When Mg2CdZnSe4 (R3m) is calculated with DFT-r2SCAN, the hole conductivity effective mass (directional harmonic mean) is 0.460 m0.